According to r²SCAN, Sn3Hg3Se2Te4 in Cm has a mean atomic volume of 29 Å^3/atom.